At the DD-r2SCANH with spin-orbit coupling level, K2CuSb in Cmcm shows a calculated band gap of 2.1 eV.

According to r2SCAN+rVV10, orthorhombic LaPaN2Se in Amm2, No. 38 has a volume of 20 Å³/atom.

At the r2SCAN+rVV10 level, PbSn2Cl6 in Pnma shows a net magnetic moment of 0.0 μB/atom.

According to an independent-particle absorption spectrum (r2SCAN, shifted to HSE06's gap), Ag2CdGeS4 in Pmn21 has a photon energy at which absorption reaches 1 per μm of 1.94 eV, an electronic permittivity by independent particles of 5.95, a long-wave birefringence by independent particles of 0.075, a long-wave refractive index by independent particles of 2.44, a spread of the onset of absorption between polarisations of 0.32 eV and a calculated height of the onset of absorption above the band gap of 0.18 eV.

At the HSE06+D3 level, PtGeS3 in Pmma shows a volume of 20 Å³/atom.

According to DD-r2SCANH with spin-orbit coupling, rhombohedral CsY(CO3)2 in R-3m, No. 166 has a calculated band gap of 8.4 eV.

At the r2SCAN+rVV10 level, tetragonal sodium hydrosulfide (NaSH) in P4mm, No. 99 shows a density of 1.45 g/cm³, an energy above competing phases of 94 meV/atom and a cohesive energy of 2.91 eV/atom. When NaSH (R-3m) is measured, the density is 1.79 g/cm³ (given as specific gravity).

At the r2SCAN level, rhombohedral ScAlCO in R-3m, No. 166 shows a static dielectric constant of 22.